Task: estimate the PBEsol result for Ti2FeGa [F-43m] (on the lattice of Mn2FeGa).
Answer: K0 307 GPa

Q: What does SOGGA give for PuPt2 [Fd-3m]?
A: The K0 is 200 GPa.

Task: estimate the rev-vdW-DF2 result for rhombohedral sodium hexachloropalladate(IV) [R-3].
Answer: K0 17 GPa

Q: What does r²SCAN give for V2AuAl [I4/mmm] (on the lattice of Ta2AuAl)?
A: The K0 is 83 GPa.

Task: estimate the PBEsol0+SOC result for tetragonal N4Na2TiW [I-4].
Answer: K0 76 GPa

Q: What does PET-OMAD-S (machine-learned potential) give for rhombohedral Al4BP5 [R3m]?
A: The K0 is 90 GPa.

Task: estimate the HSE06 result for orthorhombic calcium iodide [Pnma].
Answer: K0 10 GPa

Task: estimate the PET-MAD-S 1.6+D3(BJ) (machine-learned potential) result for C18H12Br4 [P-1].
Answer: K0 10 GPa